Computed values

Calculations on LaTi₂Zn (P4mm, #99) with r2SCAN meta-GGA yield an energy of formation of 0.01 eV/atom.
Calculations on In₂Ga₃Sb₅ (Imm2, #44) with DFT (PBEsol) yield a shear modulus (Hill average) of 25.82 GPa, a Young's modulus (Hill average) of 65.54 GPa, a Poisson's ratio (Hill average) of 0.269, a Vickers hardness (empirical estimate) of 3.898 GPa, a longitudinal speed of sound in a polycrystal of 3.808 km/s and a transverse speed of sound in a polycrystal of 2.140 km/s.
With BEEF-vdW, we obtain for SbInO3 (R3c) an energy of formation of -1.44 eV/atom.
Calculations on CuTlI₄ (I4̄, #82) with DFT (PBEsol) yield a lowest optical phonon at the zone centre (negative if imaginary) of 25.63 cm⁻¹.